{"formula": "hexagonal ScZnAl", "sg": "P-6m2", "xc": "r2SCAN meta-GGA", "mean Sc Bader volume [Å3]": 12.1, "mean Zn Bader volume [Å3]": 24.1, "mean Al Bader volume [Å3]": 16.7}